Simulation summary

Task: estimate the PBE+rVV10L result for a sheet of LaBiO2I2 (remark: doubtful).
Answer: CBM depth below vacuum 4.86 eV